InAl3PAs3 (Pmm2), [001] axis strained uniaxially by -1.6% / r2SCAN meta-GGA / mean atomic volume 23.4 Å3/atom
MgSbTe2Cl (C2/m) / r2SCAN meta-GGA / mean atomic volume 31.2 Å3/atom